At the r2SCAN level, AlHfZr₂ [P4/mmm] shows a volume per atom of 20.7 Å³ per atom.
According to r2SCAN+rVV10, K2TcI2Cl4 [C2/m] has a volume per atom of 30.4 Å³ per atom.
At the r2SCAN level, Mg7Au [Fm-3m] shows a volume per atom of 20.7 Å³ per atom.
According to r2SCAN, Eu₃LaSi₄ [Pmm2] has a volume per atom of 25.2 Å³ per atom.
At the r2SCAN level, AuC₂InSc₄ [P6̄m2] shows a volume per atom of 17.6 Å³ per atom.
According to r2SCAN, La₁₀N₃Sn₄ [I4/mmm] has a volume per atom of 28.2 Å³ per atom.
At the r2SCAN level, Ta₃W [Cm] shows a volume per atom of 17.4 Å³ per atom.
At the r2SCAN+rVV10 level, Te₈VZr₃ [C2/m] shows a volume per atom of 30.8 Å³ per atom.
At the r2SCAN level, GePd₉Ti₂ [P4/mmm] shows a volume per atom of 14.8 Å³ per atom.
According to r2SCAN, C₃Co₃Ti₄Zr₂ [C2/c] has a volume per atom of 13.1 Å³ per atom.
At the r2SCAN+U level, BaSr2CoF8 [P2/m] shows a volume per atom of 15.7 Å³ per atom.
According to r2SCAN, AsMg₃Pd₄ [R3̄m] has a volume per atom of 15.6 Å³ per atom.